Task: estimate the GGA-PBEsol result for Ag7Cd in #65 (biaxially strained by +2% in the (010) plane).
Answer: longest Ag–X distance (X = first-shell neighbor) 2.972 angstrom and out-of-plane strain ε_⊥ for the (010) orientation -2.939 %

Task: estimate the GGA-PBE result for AgMo in #65 ((100) in-plane biaxial strain of +2%, no out-of-plane cell relaxation) (remark: doubtful).
Answer: longest Ag–X distance (X = first-shell neighbor) 3.160 angstrom

Task: estimate the DFT-LDA result for AgCu5Sn2 in #6 (uniaxially strained by -1.5% along [100]).
Answer: longest Ag–X distance (X = first-shell neighbor) 2.871 angstrom and mean ε_trans 0.602 %

Task: estimate the GGA-PBEsol result for Ag2PbS4Sn in #12 (uniaxially strained by -1.6% along [100]).
Answer: longest Ag–X distance (X = first-shell neighbor) 2.738 angstrom and mean ε_trans 0.563 %

Task: estimate the r2SCAN meta-GGA result for Ag3AlCu3Sn in #6 (biaxially strained by +3.6% in the (001) plane).
Answer: longest Ag–X distance (X = first-shell neighbor) 3.005 angstrom

Q: What does GGA-PBEsol give for CaAgO2 in Cmme (-1.2% uniaxial strain along [001])?
A: The longest Ag–X distance (X = first-shell neighbor) is 2.265 angstrom and the mean ε_trans is 0.312 %.

Task: estimate the GGA-PBEsol result for Rb2AgSb in Cmcm (+0.8% biaxial strain in the (100) plane).
Answer: longest Ag–X distance (X = first-shell neighbor) 2.679 angstrom and out-of-plane strain ε_⊥ for the (100) orientation -0.341 %

Task: estimate the GGA-PBE result for AgAl2Cu in #8 (uniaxially strained by -0.8% along [001]).
Answer: longest Ag–X distance (X = first-shell neighbor) 3.032 angstrom and mean ε_trans 0.285 %